zinc-blende HgSe (face: (2 1 0)) was studied in r2SCAN+rVV10, where its A({210})/A_total from the Wulff construction equals 0.0 %.